Computed values

Compound, Symmetry, Functional, Result
Ba2Ga2As2P, C2/m, r²SCAN+rVV10, formation energy -0.9 eV per atom
Sr2Pd3Zn, P63/mmc, r²SCAN, elastic constant (C11) 119 GPa; elastic constant (C12) 50.2 GPa; elastic constant (C13) 53.0 GPa; elastic constant (C33) 133 GPa; elastic constant (C44) 18.2 GPa